## TaCrGe [P-62m]
r2SCAN results
cell volume per atom: 14.5 Å3/atom

## intermetallic MoAu7 [P-6m2]
HSE12s results
cell volume per atom: 17.2 Å3/atom

## Be7CdS5Se3 [P3m1]
WC results
cell volume per atom: 16.4 Å3/atom

## Ge2Si [I4/mcm]
MACE-MPA-0 (machine-learned potential) results
cell volume per atom: 18.3 Å3/atom